| compound | symmetry | case | theory | surface energy [J/m2] |
|---|---|---|---|---|
| Co13Ni3 | Amm2, #38 | (010) surface | r2SCAN | 2.27 |
| V3Re4N5 | P-6m2, #187 | (0001) surface | r2SCAN | 1.59 |
| Pb15Zr16TeO48 | Cm, #8 | (001) surface | r2SCAN | 0.73 |
| Mg3Zn12GeF32 | C2, #5 | (110) surface | r2SCAN+rVV10 | 0.65 |
| Ti2TaMnCo4 | P4/mmm, #123 | (100) surface | r2SCAN | 2.47 |
| Hf8O15 | P1, #1 | (100) surface | r2SCAN | 1.35 |
| CuPS | Pnma | (010) surface | r2SCAN | 0.56 |
| LiLaLuBiO6 | P21 | (111) surface | r2SCAN | 1.00 |
| Sr4IrO6 | R-3c, #167 | (11-20) surface | r2SCAN | 0.90 |
| Cs4Mg3GeI12 | R-3m, #166 | (0001) surface | r2SCAN+rVV10 | 0.23 |
| Ta3GaGe4As | C2 | (20-1) surface | r2SCAN | 1.41 |
| Tl4SiCS6 | P-1, #2 | (1-10) surface | r2SCAN+rVV10 | 0.24 |